Computed values

At the DFT (PBEsol) level, Ba4Mg2In2Si3Ge [Fmm2] shows an average distance d_avg from Si to the 3 nearest atoms of 2.623 angstrom.